Task: estimate the HSE06-D3(BJ)//r2SCAN+rVV10 result for the etch step (*N)3Si(NH2) + HCl(g) → (*N)3SiCl + NH3(g) (HCl replacing NH2) on β-Si3N4(10-10) with 4.5 NH2 and 4.5 NH per nm² (1.32 nm² cell) (remark: not checked against measurements).
Answer: reaction energy (from the separated reactants to the separated products) -0.34 eV, reaction energy (from the separated reactants to the adsorbed products, before desorption) -0.77 eV and desorption energy of the gaseous product 0.42 eV

Q: What does r2SCAN+rVV10 give for the 180° domain wall on (11-20) in wurtzite AgI (the armchair inversion boundary) (remark: not checked against measurements; the functionals may have ended in unlike forms of the wall; a lower form on the path isn't counted)?
A: The wall energy is -4.2 mJ/m².